Simulation summary

crystal & symmetry & method & magnetocrystalline anisotropy coefficient [MJ/m³] & magnetocrystalline anisotropy (MCA) [meV per magnetic atom] & magnetocrystalline anisotropy field μ₀H_A [T] & magnetic hardness parameter κ & theoretical limit of the magnetic energy product (BH)_max [kJ/m³] \\
\hline
hexagonal YCo$_4$Si & P-6m2 & r2SCAN + spin-orbit coupling & 0.88 & 0.11 & 2.8 & 1.33 & 124 \\